Crystal & Symmetry & Method & Bulk modulus B$_0$ [GPa] \\
\hline
TiTaFeCoAs$_2$ & Pmn2$_1$ & PBEsol & 196 \\
BaSc$_2$Te$_4$ & P2/m & r2SCAN & 35 \\
CaLa$_2$Cu$_2$Be$_4$ & Cmmm & r2SCAN & 59 \\
PbCu$_7$W$_8$O$_{32}$ & P1 & r2SCAN+U & 108 \\
Ir$_6$BeGa$_4$Al & P2$_1$ & r2SCAN & 223 \\
TiNi6Pt4ZnAl8 & I4/mmm & PBEsol & 188 \\
TiSn2O6 & Pbcn & r2SCAN+rVV10 & 214 \\
Cu3Se2 & Imma & r2SCAN & 80 \\